Simulation summary

Within rev-vdW-DF2, an ordered monolayer of the phosphonic acid C12H27O3P (R-PO(OH)2 → RPO3* + H2, R = dodecyl) on adsorbate-free Cu(111) surface (2-molecule cell, 5.21 molecules/nm²) (remark: includes a rearrangement of the surface; without spin, though the layer may be magnetic) is found to have a number of gauche dihedrals in the tail chains of 0 per cell, a mean number of adsorbate–substrate bonds of 5 per molecule and an average O(molecule)–Cu(surface) bond distance of 2.03 angstrom.

Within PBE0-D3(BJ)//ωB97X-D3(BJ), the gas-phase dissociative electron attachment e⁻ + SiCl3(OMe) → SiCl2(OMe)⁻ + Cl (remark: not checked against measurements) is found to have a thermodynamic threshold energy at 0 K of 2.26 eV.

Within HSE06 on r2SCAN geometries, Si3Ge (space group P-4m2) with substitutional P occupying 3.12% of the Ge sublattice (3.8×10²⁰ atoms/cm³) (ordered alloy supercell, periodic charge-neutral doping, pristine r2SCAN lattice constants, SOC not included) (remark: this method missed its lab check; the sampled k-points may miss some valleys) is found to have a Fermi energy referenced to the VBM of 1.149 eV, a m*_e,opt of 0.422 m0 and an unscreened plasma energy ħω_p of 1.11 eV.

A surface Ru atom (bonded to 9 Ru, and to O of the adsorbate; level with the adsorbate-free surface's top heavy atom; one of 2 alike) beside intact adsorbed SO2 on bare Ru(0001) slab (coverage = 0.99/nm2) was studied in r2SCAN on r2SCAN+rVV10 geometries, where its Bader effective charge of ruthenium in the ground state equals 0.21 e and its atoms-in-molecules (AIM) charge on Ru with the core vacancy present and its charge counted equals -0.10 e.

Within GGA-PBEsol, rutile TiO2 with 1 Zn for Ti and 2 F for O in 8 formula units (lowest arrangement found, stress-free, space group C2/m, the ideal rutile cell's axes a ≤ b) (remark: the same calculation in PBEsol on the r2SCAN+rVV10 structure missed its lab check) is found to have a high-frequency dielectric constant along a of 6.15, a bb component of the electronic dielectric tensor of 6.15 and an ε_∞ (E ∥ c) of 7.36.

rutile TiO2 with 2 Al for Ti and 1 O vacancy in 16 formula units (lowest arrangement found, (110) film at +1% biaxial strain, space group Cm, the ideal rutile cell's axes a ≤ b) was studied in PBEsol on r2SCAN+rVV10 geometries (remark: not checked against measurements; the rutile cell can't hold a distortion that may lower it; for one orientation of the dopants), where its a-axis Born effective charge averaged over the O atoms equals -2.72 e, its mean Born effective charge Z*_bb of O equals -2.72 e and its mean cc component of the Born effective charge tensor of O equals -3.37 e.

A Ga atom (bonded to 4 O; 3.49 Å from the defect) at an O vacancy (charge +2; the missing O was bonded to 3 In; nearest metals In at 2.2 Å, In at 2.3 Å, In at 2.4 Å, Zn at 2.8 Å and Ga at 3.4 Å) in amorphous InGaZnO4 quenched at 3 K/ps was studied in LAK on r2SCAN geometries (remark: such values missed their lab check; a learned potential made the glass; includes a lasting rearrangement of the glass; the sign means little, as η is near 1), where its ⁷¹Ga quadrupole coupling constant (C_Q) equals 10.9 MHz.

Within RPBE//rev-vdW-DF2, the reaction Mo((CH3)3CN)* → Mo(CH3C(CH2)(CH3)N)* + H* on Mo(321) (remark: this method puts whole depositions too far uphill) is found to have a reaction energy with each species adsorbed separately of 0.14 eV.

The reaction SiH4(g) → SiH3* + H* (dissociative adsorption; SiH3 goes to the Ga adatom and H to the N rest atom) at an adatom and the nearest rest atom (bare Ga and bare N) on GaN(000-1)-(2×2)-Ga_ad, clean surface (surface supercell of 1.05 nm²) was studied in RPBE//r2SCAN+rVV10 (remark: not checked against measurements), where its adsorption energy before reaction, E(adsorbed) − E(separated) equals 0.05 eV and its E(product) − E(separated reactants) equals -2.61 eV.

The removal of one surface atom as SiBr(g) on Si(100)-(2×1), with one H on each dimer atom, after replacing 3.4 H per nm² by Br (1.18 nm² cell) was studied in HSE06//r2SCAN+rVV10 (remark: not checked against measurements; an upper bound), where its lowest removal energy found among the sites, with any ligands supplied by the surface equals 6.17 eV.

An In atom (bonded to 5 O; to 6 O without the defect; 2.90 Å from the defect) at interstitial H (charge -1; as H on metal; nearest metals In at 1.8 Å, In at 2.1 Å, In at 2.9 Å, In at 2.9 Å and In at 3.2 Å) in amorphous InGaZnO_x (In/Ga/Zn molar ratio 10/1/1) was studied in r2SCAN meta-GGA (remark: such values missed their lab check, which had only other elements; a learned potential made the glass; usually not the lowest form at this charge), where its C_Q (e²qQ/h) of ¹¹⁵In equals -297 MHz and its electric field gradient asymmetry parameter equals 0.78.

Cl on Te's site in free-standing monolayer GaTe was studied in HSE06 hybrid DFT (remark: such sites, shapes and spins missed their lab check), where its total spin magnetisation (q = +1) equals 0.0 μB, its Cl–Ga bond length to the nearest neighbor (q = +1) equals 2.62 angstrom, its atomic charge of Cl by Bader partitioning, total charge +1 equals -0.68 e, its total spin magnetisation (q = 0) equals 1 μB, its Cl–Ga bond length to the nearest neighbor (q = 0) equals 2.43 angstrom and its atomic charge of Cl by Bader partitioning, total charge 0 equals -0.66 e.

Within PBE0-D3(BJ)//ωB97X-D3(BJ), the gas-phase dissociative ionization e⁻ + dmamp → (CH3)2NCH2C(CH3)2 + O⁺ + 2 e⁻ (parent molecule: 1-dimethylamino-2-methyl-2-propoxyl radical) (remark: not checked against measurements) is found to have a thermodynamic threshold energy at 0 K of 17.75 eV.

Within r2SCAN with HSE06 band edges, the Zr_Si defect in low quartz (silica) (growth conditions chosen to minimise the dopant's formation energy, chemical potentials of -2.43 eV (Zr) and 0 eV (Si) referenced to the elements) (remark: not converged with the cell's size; not checked against measurements) is found to have a defect formation energy of the 0 charge state for E_F at the valence band edge of 1.84 eV, a defect formation energy of the -1 charge state for E_F at the valence band edge of 9.34 eV, a defect formation energy of the -2 charge state for E_F at the valence band edge of 16.17 eV and a formation energy with the Fermi level at midgap of 1.84 eV.

Within B2GP-PLYP-D3(BJ)//ωB97X-D3(BJ), the gas-phase dissociative ionization e⁻ + SiH2(OEt) → SiH(OEt) + H⁺ + 2 e⁻ (remark: not checked against measurements) is found to have a thermodynamic threshold energy at 0 K of 15.89 eV.

Within r2SCAN meta-GGA, a Vac_Sc-H_i pair in cubic scandium oxide (Ia-3, #206) (charge-state-specific ground-state geometry) (remark: the pair may not be bound; not checked against measurements) is found to have a P_min (q = -4, E_F at VBM), lowest principal value of the elastic dipole tensor P_ij (P > 0 for expansion) of 15.7 eV, an intermediate principal double-force moment of the defect (elastic dipole, positive = expansive), charge -4, Fermi level at the top of the valence band of 15.7 eV and a highest principal component of the elastic dipole tensor, P_max (charge state -4, Fermi level at the valence band maximum, positive for expansion of the host) of 22.0 eV.